First-principles data

PBEsol+U gives Ca6CoNiMn2O12 (#155) (remark: not the ground state; doubtful: it includes the strain energy of another functional's geometry) an energy of mixing from Ca3CoMnO6 and Ca3NiMnO6 in the R-3c structure of 1.081 meV/atom.